Computed values

Compound, Symmetry, System, Method, Result
Ba2SrMg, No. 99, -, r2SCAN+D3(BJ), average DOS within approximately ±0.4 eV of the Fermi level 1.290 states/eV per atom
MgSc2ZrO, No. 123, "neutral V_Zr center, 40 atoms per supercell", r²SCAN, average nearest-neighbor outward relaxation at the defect site 0.014 Å; largest atomic shift in the host crystal 0.042 Å
Hf6ZnSn2, P-62m, "(10-10) surface, 13.2 Å film", r²SCAN, work function 4.06 eV
InGaAsSb, No. 31, "Pb_Ga center, 1 out of 8", vdW-DF2, substitution energy E_sub 0.78 eV
FeCo3Ga4, No. 123, "Al_Ga center (next to 4 Co and 4 Fe), 25% Al substitution", GGA-PBEsol, average DOS within approximately ±0.4 eV of the Fermi level 0.665 states/eV per atom; spin polarization near the Fermi level -12.48 %; net magnetic moment of the simulation cell (spin only) 0.242 μB; largest atomic spin magnetic moment 0.294 μB
InAlSeS, No. 8, -, SevenNet-0 (machine-learned potential), volume 29.6 Å³/atom
Au3Sb2, No. 72, "Sn_Sb center, 1 out of 12", SOGGA11, average DOS within approximately ±0.4 eV of the Fermi level 0.396 states/eV per atom
BaPtZn4, No. 51, "neutral V_Ba center, 24 atoms per supercell", optPBE-vdW, average DOS within approximately ±0.4 eV of the Fermi level 0.469 states/eV per atom